Simulation summary

Compound, Symmetry, System, Theory, Remark, Result
anatase TiO2 (I41/amd) with Ge on 1.56% of the Ti sites (4.6×10²⁰ cm⁻³), -, "periodic array of neutral dopants, at the undoped r2SCAN lattice, no spin-orbit coupling", r²SCAN, not checked against measurements, "change in VBM energy due to doping, with the host atom cores as reference 0.002 eV; spectral weight retained by the valence band edge 100 %; fraction of the valence band edge state on germanium 0.0 %; change in CBM energy due to doping, with the host atom cores as reference 0.022 eV; unfolded spectral weight of the conduction band minimum 98 %; CBM weight on Ge 0.0 %"
the reaction CH3OH* → CH3* + OH* on Ru(10-15) precovered with 0.6 cymene per nm², -, "1.69 nm² cell, cymene: p-cymene", harmonic transition-state theory on RPBE//rev-vdW-DF2, the search may have missed a lower arrangement of the layer, "log10(k_f/s⁻¹) at 200 °C -1.7; log10(k_f/s⁻¹) at 300 °C 1.0; log10(k_f/s⁻¹) at 400 °C 2.9; 300 °C reverse rate constant per site at unit coverages, log10(k/s⁻¹) -10.4; log10 of the probability of reaction per impinging gas molecule at 300 °C, provided the layer does not block it -13.2"
α-Al2O3, #167, "Na substituting for Al, charge -1, spin 1/2, about C1 symmetry, nucleus: Al with 6 O at 1.81 to 2.04 Å, 1.88 Å from the atom with the most spin", HSE06, the isotropic part lacks core polarization, principal ²⁷Al hyperfine coupling of smallest magnitude -24.1 MHz; principal ²⁷Al hyperfine coupling of second-largest magnitude -26.7 MHz; largest-magnitude principal component of A(²⁷Al) -26.9 MHz
melt-quenched amorphous InGaZnO4 (quench rate 3 K/ps), -, "O atom (bonded to 2 In and 1 Zn; to 3 In and 1 Zn without the defect; 3.92 Å from the defect) at an O vacancy (charge +2; the missing O was bonded to 2 In and 1 Ga; nearest metals In at 2.0 Å, Ga at 2.1 Å, Ga at 2.5 Å, In at 2.7 Å and Ga at 3.3 Å)", r²SCAN, "not checked against measurements; a learned potential made the glass; without the cell's charged background, about 0.2 eV higher per unit of positive charge; with the core hole its sign may differ", O 1s BE shift (initial state only) vs. mean O BE of the defect-free film -0.40 eV; initial-state chemical shift of the O 1s XPS binding energy from the same atom's defect-free value 0.22 eV
Si2CN4, Aea2, Sb on C's site, r2SCAN with HSE06 band edges, the carriers may be the host's own; a charge may not be stable; this method missed its lab check, lowest stable charge state -3 e
N on Si's site with added H near the interface of nitrided SiO2 on Si(001), -, 2.6 Å into the Si from interface 1, HSE06, one site in one model, net spin magnetic moment in charge state -2 0.00 μ_B
the aqueous cleavage of the Zr-O bond of Zr(OH)F2-OZr(OH)3 (a cluster model of ZrO2) by F⁻, -, "3 further explicit waters, etchant at 1 mol/L, a path on which the metal first binds the new group", PBE0-D3(BJ)/SMD//B3LYP-D4, "this method missed its lab check; the change with temperature is unreliable; the metal has fewer neighbors than in many solids, so may react far more easily than its film; the metal may hold too few waters; ωB97M-V's barriers on metals are below measured ones; forms with a further bridge, which can be much lower, were left out", log10 of the per-bond transition state theory rate in s⁻¹ at 80 °C in 1 M etchant 4.1
TiN, Fm-3m, "P migration by the interstitial mechanism, at rest P takes a site of N and pushes that atom out, under 1 bar each of PH3 and H2, as if the solution stayed dilute and no compound formed", r2SCAN+rVV10 + harmonic transition-state theory on rescaled r2SCAN geometries and vibrations, "not checked against measurements; the small cell strains the interstitial, raising its energy; the small cell strains the saddle, raising its energy; a lower path may have been missed", "log10 P (permeability in atoms/m/s, T = 100 °C) -113.4; log10 P (permeability in atoms/m/s, T = 400 °C) -52.4; log10 P (permeability in atoms/m/s, T = 800 °C) -24.0"
Si0.5Ge0.5(100)-(2×1) slab whose dimer atoms each carry one H, -, "O atom (in C9H21O3Ti; bonded to C and Ti; one of 3 alike) of the adsorbed product of the step Si-H* + Ti(OiPr)4 → Si-Ti(OiPr)3* + iPrOH, coverage 0.82 per nm²", PBEsol ΔSCF on r2SCAN+rVV10 geometries, not checked against measurements; one random arrangement of the alloy; the product may have lower forms, core-electron binding-energy shift of O 1s relative to O bonded to C and Ti in Ti(OiPr)4 vapour -0.24 eV
oxidation of the Si-Si bond in the silicon cluster model Si(OH)3-SiH2SiH3 by H2O2 in aqueous solution, -, "3 further explicit waters, etchant at 1 mol/L, multistep oxidation", r2SCAN-D4/SMD//B3LYP-D4, this method missed its lab check; the change with temperature is unreliable, log10 of the per-bond transition state theory rate in s⁻¹ at 80 °C in 1 M etchant 3.1
CHOH adsorbed on Mo(110) precovered with 1.7 C6H6 per nm², -, 1.75 nm² cell, r2SCAN+rVV10//rev-vdW-DF2, the same calculation in rev-vdW-DF2 missed its lab check on clean surfaces; an adsorbed state may be short-lived; the clean surface's cell may differ in width, "change in adsorbate binding energy from the clean surface (positive = weakened, negative = strengthened) 0.13 eV"
TiSi2, #180, "C40 structure, in shear on (11-21) along [-12-1-3], other stresses relaxed", RPBE, the same calculation in r2SCAN missed its lab check, theoretical shear strength at the first true-stress peak 14.5 GPa
H/Si(111) at a coverage of one H on every top-layer Si atom, -, "etch step (*Si)GeI3 + H2O(g) → *SiH + GeI3(OH)(g) (H2O breaking the last Ge-Si back bond), 1.15 nm² cell", HSE06-D3(BJ)//r2SCAN+rVV10, r2SCAN+rVV10 missed its lab check on barriers; a lower path may exist; a structure isn't fully relaxed; its electronic state is in doubt, "energy barrier from the adsorbed reactants to the transition state 2.50 eV; ΔE_TS vs. isolated reactants 2.26 eV; reverse activation barrier with respect to the adsorbed final state 1.84 eV; overall activation energy (maximum energy rise from any state to any later state, desorption included) 2.50 eV"
clean iridium (111) surface, -, "ordered monolayer of the phosphonic acid C6H2F5O3P (R-PO(OH)2 → RPO3H* + ½ H2, R = pentafluorophenyl), 2.62 molecules per nm², 1 per cell", rev-vdW-DF2, -, number of adsorbate–surface bonds averaged over the molecules 2 per molecule; average O–Ir bond length (molecule–surface) 2.18 Å
glassy Ta3N5, -, "reaction Ta-N + H2 → Ta-H + H-N of one molecule with one Ta-N bond, at the bond with the lowest transition state found", PBE0-D3(BJ) on r2SCAN+rVV10 geometries, "barely checked against measurements; a learned potential made the glass; probably about 0.2 eV too low, to judge by coupled cluster on molecules; the search is unsure in glasses with a metal; the attacked bond doesn't fully break", E_TS − E(lowest state of the molecule beside the bond) 0.29 eV
wurtzite GaN, -, "complex formed by Al substituting for Ga and B substituting for Ga, charge +1, spin 1/2, about Cs symmetry, nucleus: Al with 4 N at 1.88 to 1.89 Å, part of the defect, 1.89 Å from the atom with the most spin", DD-PBE0 on HSE06 geometries, -, ²⁷Al C_Q 4.14 MHz; local spin population from Voronoi analysis 0.000 electrons